Calculated properties

| compound | space group | functional | remark | m_e* [m₀] |
|---|---|---|---|---|
| KTlInTaSe4 | I222 | DFT-r2SCAN | - | 1.07 |
| Al₆P₂AsSb₃ | P3m1 | DFT-HSE06 | - | 0.24 |
| Bi₆WO₁₂ | R3̄ | DFT-r2SCAN | - | 0.86 |
| Pb3Hg2ZnS6 | P3m1 | MS0 | - | 0.17 |
| RbKAu₂SeS | Amm2 | r2SCAN+SOC | - | 0.46 |
| RaPtBr₆ | R3̄m | optB86b-vdW | doubtful | 0.36 |
| Sb₂SnSe₅ | P1 | rVV10 | - | 0.51 |
| Ag2CuTaTe4 | P-42m | DFT-HSE06 | - | 1.02 |
| LiZn₂GaSe₄ | I4̄2m | optB88-vdW | - | 0.14 |
| Sn2Zn2Se3Te | C2 | DFT-r2SCAN | doubtful: it relaxed to a cell whose proportions differ from the given one's by over 8% | 0.30 |
| RbScTe₂ | P6₃/mmc | DFT (LDA) | - | 0.54 |
| HgBe₂S₂Se | R3m | HISS+SOC | - | 0.25 |
| LiAg2Ga3O6 | C2/m | DFT-r2SCAN | - | 0.42 |
| Hg₃Zn₃Se₅Te | P3m1 | DFT-HSE06 | - | 0.06 |
| YCuTeS | Cm | DFT-r2SCAN | doubtful | 0.68 |
| Sn₂STeSe₂ | Cm | r2SCAN+D3(BJ) | - | 0.49 |
| CaCdZn₂Te₄ | P4̄m2 | mBJ | - | 0.22 |
| Ba2AgAs | Fm-3m | HLE16 | - | 0.21 |
| indium(III) arsenate (InAsO₄) | I4₁/amd | vdW-DF-cx | - | 0.20 |
| K₂TeS₂ | Cmc2₁ | HLE16 | doubtful | 0.64 |
| BaSrTe2 | R3m | DFT-HSE06 | - | 0.48 |
| ZnGaAlS₂O₂ | C2 | MS-PBEl | - | 0.31 |
| AlInGaBSb₂As₂ | Pm | DFT-HSE06 | doubtful: the gap is so narrow that the bands may be inverted | 0.16 |
| Li₂YLuSeS₃ | Pm | DFT-PBEsol | doubtful | 0.42 |